Computed values

When the Al4PAs2Sb (010) surface (space group Cm, monoclinic) (4.1 Å thin film) is calculated with optB88-vdW, the electron affinity is 3.65 eV.
When the ordered Sn0.5Si0.5O2 (100) surface (space group P-421m, tetragonal) (6.8 Å thin film) is calculated with GGA-PBE, the electron affinity is 5.69 eV.
When the Ga2AlP3 (11-20) surface (space group P3m1, trigonal) (5.8 Å thin film) is calculated with HSE06@PBE, the electron affinity is 4.78 eV.
When the (010) surface of CsInTe3 (space group P21/c) (6.6 Å film) is calculated with GGA-PBEsol, the electron affinity is 2.92 eV.
When the (11-20) surface of SrHfCO (space group R3m) (5.2 Å film) is calculated with HSE06@PBE, the electron affinity is 2.25 eV.
We ran RPBE on the ZnP2O6 (001) surface (space group C2/c, monoclinic) (9.5 Å thin film) and found that its electron affinity is 4.43 eV.
We ran DFT-LDA on a nanosheet of IrBr3 (space group C2/m, monoclinic) (1 monolayer) and found that its electron affinity is 4.22 eV.
When a sheet of CdTeMoO6 (space group P-421m) (2 layers) is calculated with PBE+D3(BJ), the electron affinity is 4.93 eV.
We ran r²SCAN on the ordered AlP0.2As0.8 (11-20) surface (space group R3m, rhombohedral) (8.0 Å thin film) and found that its electron affinity is 4.20 eV.
When the PbCdS2 (10-10) surface (space group R-3m, rhombohedral) (6.9 Å thin film) is calculated with PBE+D3(BJ), the electron affinity is 4.24 eV.
We ran rev-vdW-DF2 on a nanosheet of ordered GeS0.5Se0.5 (space group Pmc21, orthorhombic) (1 monolayer) and found that its electron affinity is 3.48 eV.
When the α-CuInSe2 (110) surface (4.2 Å thin film) is calculated with PBE+D4, the electron affinity is 4.05 eV. Measurements on CuInSe2 (I-42d) find an electron affinity of 4.58 eV.
We ran DFT-LDA on the ordered Ga0.5Al0.5N (11-20) surface (space group P3m1, trigonal) (6.3 Å thin film) and found that its electron affinity is 4.04 eV.
When a nanosheet of CeZrO2S2 (space group R3m, rhombohedral) (1 monolayer) is calculated with HSE (remark: doubtful), the electron affinity is 5.88 eV.
When a sheet of In6TeSe3S2 is calculated with HSE06@PBE (remark: doubtful), the electron affinity is 4.08 eV.
We ran r2SCAN+rVV10 on the AlSb (110) surface (13.1 Å thin film) and found that its electron affinity is 4.26 eV. In experiments on it, the electron affinity is 3.6 eV (single crystal, (110) face, 300 K).
When a nanosheet of BiIn2SbTe6 (space group Cm, monoclinic) (1 monolayer) is calculated with r2SCAN+rVV10 (remark: doubtful), the electron affinity is 5.17 eV.
When the ordered Hf0.5Ti0.5O2 (100) surface (space group C2/m, monoclinic) (18.1 Å thin film) is calculated with r²SCAN, the electron affinity is 3.59 eV.
We ran GGA-PBE on the AlNbO4 (010) surface (space group Pbcn, orthorhombic) (5.6 Å thin film) and found that its electron affinity is 3.56 eV.
When the PbCdSSe (11-20) surface (space group R3m, rhombohedral) (8.1 Å thin film) is calculated with r²SCAN, the electron affinity is 3.12 eV.
When the (100) surface of HfO2 (space group Pca21) (10.5 Å film) is calculated with GGA-PBEsol, the electron affinity is 3.07 eV. When HfO2 (phase not stated) is measured, the electron affinity is 2.7 eV.
We ran RPBE on the (110) surface of AlN (space group F-43m) (6.2 Å film) and found that its electron affinity is 2.98 eV. In the lab, AlN (P63mc) shows an electron affinity of 1.9 eV.
We ran r²SCAN on a sheet of alpha-PbO (space group P4/nmm) (1 layer) and found that its electron affinity is 1.70 eV.
When the (11-20) surface of AlBAsSb (space group R3m) (5.8 Å film) is calculated with GGA-PBE, the electron affinity is 4.05 eV.